DFT results

| formula | symmetry | case | theory | remark | result |
|---|---|---|---|---|---|
| Pt7Au | Fm-3m | substitutional Pd on the Pt site (next to 2 Au and 10 Pt), 14.3% Pd | PBEsol | - | lattice parameter along the a axis 7.861 Å; ⟨d_NN⟩ (dopant site, 12-fold coordination) 2.779 Å; change in average atomic volume -0.479 % |
| Sn2GeSi | P3m1 | - | AM05 | - | DOS within ~0.4 eV of E_F 0.141 states/eV per atom |
| HfSeTe | P3m1 | sheet, 2 layers | LDA | doubtful | work function φ 5.15 eV |
| Hf3Zr2N5 | Immm | neutral N vacancy (site 3 of 3), 30-atom cell, from the pure elements | rSCAN | doubtful: it includes the strain energy of another functional's geometry | energy of formation 3.51 eV |
| Pb3S2Se | P-3m1 | substitutional Sb on the Pb site (next to 3 S and 3 Se), 8.33% Sb | PBEsol | - | lattice parameter along the a axis 4.241 Å; c 10.18 Å; ⟨d_NN⟩ (dopant site, 6-fold coordination) 2.864 Å; change in average atomic volume -0.518 % |
| L11 NiCu | - | - | WC | - | total magnetic moment per atom 0.05 Bohr magnetons per atom |
| NaYS2 | R-3m | (11-20) surface, 3.9 Å film | r2SCAN | - | average nearest-neighbor distance 2.607 Å; distance between the top and bottom atomic planes of the slab 2.152 Å; shortest interatomic distance d_min 2.563 Å |
| WMo | Ama2 | - | r2SCAN | - | calculated electronic band gap 0.00 eV |
| NiFe | - | thin (101)-oriented layer, about 10 Å thick ({111} on the underlying cubic axes) | PBE | - | work function φ 4.88 eV |
| LiAgF2 | Pmn21 | (100) surface, 4.7 Å film | rSCAN | - | E_vac − E_CBM 4.04 eV |
| Au2HgSiTe4 | I-42m | - | LDA | - | ω_max(Γ) of the simulation cell 330.9 1/cm |
| Ti2VPt | Fm-3m | neutral Pt vacancy, 32-atom cell, from the pure elements | r2SCAN | - | energy of formation 4.03 eV |
| Ti6AlTlN2 | Fm-3m | neutral Tl vacancy, 40-atom cell | optB86b-vdW | doubtful: the average over energy may be far from the value at the Fermi level itself, and can even change the other way | DOS within ~0.4 eV of E_F 0.956 states/eV per atom |
| ReGe2 | C2/m | (100) surface, 12.0 Å film | LDA | doubtful: it includes the strain energy of another functional's geometry | specific surface energy 1.87 J m⁻² |
| CuAuSn | I4/mmm | (001) face, 12.8 Å film | SevenNet-l3i5 (machine-learned potential) | - | specific surface energy 0.47 J m⁻² |
| hexagonal-diamond germanium | - | (11-20) face, 8.1 Å film, hydrogen-capped | PBE | - | ionization potential 4.67 eV |